Simulation summary

Formula  Space group  Case  Theory  Result
RuLiN  #186  +1.6% biaxial strain parallel to (0001)  TPSS  volume 12.9 Å³/atom
PtRuS$_{4}$  #65  pressure: 9 GPa  PBEsol  density of states within about 0.2 eV of the Fermi level 0.827 states/eV per atom
SnF$_{2}$  #225  -  mBJ  calculated band gap 4.32 eV
SnTi$_{2}$PbO$_{6}$  #123  pressure: 3 GPa  PBEsol  calculated band gap 1.17 eV
Sn$_{4}$RuCo  #123  -  r2SCAN+rVV10  density of states within about 0.2 eV of the Fermi level 0.685 states/eV per atom
AgInSn  Cm  -  PET-OMat-S (machine-learned potential)  bulk modulus 46 GPa
C15 HfNi2  Fd-3m  -  PW91  density of states within about 0.2 eV of the Fermi level 0.641 states/eV per atom
ordered In$_{0.5}$Al$_{0.5}$P$_{0.5}$Sb$_{0.5}$  #25  pressure: 1.5 GPa  PBE  density of states within about 0.2 eV of the Fermi level 0.362 states/eV per atom; mean Fermi velocity 9.474 10⁵ m/s